According to harmonic transition-state theory on rev-vdW-DF2, the reaction Rh(hfac)(CO)2* → Rh(CO)2* + hfac* on Rh(211) precovered with 11.2 B per nm² (1.78 nm² cell, hfac: hexafluoroacetylacetonate) (remark: this method missed its lab check on clean surfaces' barriers; the surface itself rearranges; DFT didn't follow the whole path; may be too fast, as any rise to the separated fragments isn't counted) has a log10 of the forward rate constant in s⁻¹ (200 °C) of 4.9, a log10 of the forward rate constant in s⁻¹ (300 °C) of 6.3, a log10 of the forward rate constant in s⁻¹ (400 °C) of 7.4 and a log10 of the reaction probability per collision from the gas (300 °C) of 0.0.
At the harmonic transition-state theory on r2SCAN+rVV10//rev-vdW-DF2 level, the reaction Ru(CH3C(CH2)CC(CH2)CH3)(dmpd)* → Ru(dmpd)* + CH3C(CH2)CC(CH2)CH3* on Ru(10-11) (dmpd: 2,4-dimethylpentadienyl) (remark: the same calculation in rev-vdW-DF2 missed its lab check on barriers; close to its periodic image, so may depend on the cell's size) shows a log10 of the forward rate constant in s⁻¹ (200 °C) of 7.3, a log10 of the forward rate constant in s⁻¹ (300 °C) of 8.4 and a log10 of the forward rate constant in s⁻¹ (400 °C) of 9.2.